Calculated properties

Ba2ZrNb2O9 [P63/mmc, no. 194]
functional: HSE06
calculated lowest direct bandgap: 3.51 eV
calculated SOC-corrected band gap: 3.49 eV
ρ: 5.38 g cm⁻³
energy relative to competing phases: 83 meV per atom

CdFe2O(PO4)2 [Pnma]
functional: r2SCAN+U
calculated lowest direct bandgap: 2.33 eV
calculated SOC-corrected band gap: 2.32 eV

Cs2O2 [Immm, no. 71]
functional: HSE06
calculated lowest direct bandgap: 3.20 eV

PbAl2O4 [Ama2]
functional: HSE06
calculated lowest direct bandgap: 5.27 eV
calculated SOC-corrected band gap: 5.02 eV

KNd2NbO6 [C2/m, no. 12]
functional: HSE06
remark: 4f levels left out
calculated lowest direct bandgap: 5.25 eV
calculated SOC-corrected band gap: 5.14 eV

Ca4IrO6 [R-3c, no. 167]
functional: HSE06
calculated lowest direct bandgap: 1.31 eV

KNaSmNbO5 [P4/nmm]
functional: HSE06
remark: 4f levels left out
calculated lowest direct bandgap: 4.95 eV

SrIn2O4 [Pnma]
functional: HSE06
calculated lowest direct bandgap: 3.57 eV
calculated SOC-corrected band gap: 3.51 eV
ρ: 6.83 g cm⁻³
energy relative to competing phases: -46 meV per atom
lab value: band gap 3.6 eV (tunnel structure)